1. BaZnO2 (P3121), Cl on O's site: r²SCAN with HSE06 band edges (remark: further charges may be stable) unpaired-electron count n_unp at a net charge of +1 0.00, unpaired-electron count n_unp at a net charge of 0 1
2. Nb2S (P4/nmm), (001) face, S-terminated, with Nb beneath: r²SCAN+rVV10 directionally averaged tensile surface stress 0.5 N/m